Cd-substituted GaP (F-43m, 3.12% Cd occupancy on the Ga site, 7.7×10²⁰ cm⁻³), periodically repeated neutral dopants, lattice constants fixed at the undoped r2SCAN values, no SOC by HSE06 on r²SCAN geometries (remark: this method missed its lab check) -> calculated Δ(E$_C$ − E$_V$) of the pristine host with the same density p of jellium-compensated holes 0.001 eV, optical mass of the pristine host at the same hole density with compensating jellium 0.449 m_0, bare plasma frequency ω$_p$ of the pristine host at equal hole density in a uniform neutralising background 1.54 eV
N transfer from adsorbed CH$_3$N to the Mo/Si-terminated tetragonal MoSi$_2$(110) surface to give CH$_3$* and N* by rev-vdW-DF2 -> C-N separation at the saddle point for the dissociating bond 2.00 angstrom, transition-state imaginary-mode wavenumber with immobile slab atoms, sign dropped 623 cm⁻¹, q$_{Bader}$(ads) at the TS -1.75 e, ZPVE correction to the forward barrier height -0.12 eV